Compound	Space group	Method	Mo 4d orbital occupancy per atom	Barycentre of the filled part of the Mo 4d band referenced to the Fermi energy [eV]	Os 5d orbital occupancy per atom	Barycentre of the filled part of the Os 5d band referenced to the Fermi energy [eV]
Mo3OsBe8	P3m1	r²SCAN	5.1	-2.79	6.7	-3.61